DFT results

With r2SCAN with hybrid band edges, we obtain for 4H-SiC with an a-Sm₀.₇Zn₀.₃O₁.₃₅ overlayer (remark: a learned potential made the glass; this method failed a lab check: barrier for electrons; 4f levels left out) an electron barrier of -0.752 eV.